crystal, symmetry, system, method, total spin moment ms of the cell [μB], largest local spin magnetic moment μ_spin [μB]
ScGa3Al2N6, "Cm, no. 8", "point defect V_{Ga}[0] (site 3 of 3), 36-atom simulation cell", r²SCAN+rVV10, 3, 0.521